Compound; Space group; Case; Functional; Remark; Result; lab value
AlIn2Ga3P6; Cm; -; revPBE+D3(BJ); -; volume per atom 21.6 A^3/atom; -
ordered Sn1.5Ge1.5N4; Pm; neutral N vacancy (site 2 of 8), 28-atom cell, from the pure elements; DFT-PBEsol; -; energy of formation 1.84 eV; -
(0001) hcp Cu surface; P63/mmc; 8.4 Å film; vdW-DF-cx; -; work function φ 4.93 eV; Cu (Fm-3m): work function = 4.65 eV (clean metal electrode)
CrSi2; P6422; (0001) surface, 6.4 Å film; DFT-r2SCAN; doubtful; work function φ 4.23 eV; CrSi2 (P6222): work function = 3.7 eV
O3-NaRhO2; R-3m; (11-20) surface, 7.8 Å film; SevenNet-0+D3(BJ) (machine-learned potential); -; surface energy σ 1.49 J/m^2; -
HfWN2O2; Pc; -; PET-OMat-S (machine-learned potential); -; "VRH shear modulus G 110.4 GPa; E_Hill 284.9 GPa; Poisson's ratio (Hill) 0.291; speed of sound (longitudinal, polycrystalline) 5.972 km s⁻¹; transverse sound velocity vt of the polycrystalline aggregate 3.245 km s⁻¹; Debye temperature from elastic constants 482.4 K"; -
ZrNBr; -; S-on-Br substitution in a sheet, 12.5% S; DFT-PBEsol; doubtful; work function φ 6.13 eV; -
In2GaAlN4; R3m; (11-20) surface, 8.3 Å film; DFT-PBEsol; -; theoretical minimum direct band gap 0.634 eV; -
Sb2S3; P-3m1; free-standing 2D crystal, 1 layer; rev-vdW-DF2; -; ionisation energy 6.02 eV; -
alpha-PbO; P4/nmm; free-standing 2D crystal, 1 layer; DFT-r2SCAN; -; ionisation energy 4.82 eV; -
PdNiGeSi; Pmn21; -; DFT-PBEsol; -; volume per atom 13.9 A^3/atom; -
In2GaP3; I-4m2; -; HSE06@PBE; -; theoretical minimum direct band gap 1.575 eV; -
ZrTiSi2; Pmn21; (100) surface, 3.7 Å film; DFT-PBE; -; DOS within ~0.2 eV of EF 0.734 states/eV per atom; -
PbTe; I4/mmm; neutral Pb vacancy, under +1% of biaxial strain in the (001) plane, 32-atom cell; DFT (LDA); -; max. atomic spin moment ms 0.000 μ_B; -
Hf3S5Se; R3; free-standing 2D crystal, 1 layer; DFT-r2SCAN; doubtful: it includes the strain energy of another functional's geometry; formation energy -1.77 eV atom⁻¹; -
PbSnF4; C2221; In substituting for Sn, 1 in 4; DFT (LDA); doubtful: it includes the strain energy of another functional's geometry; substitution energy 0.81 eV; -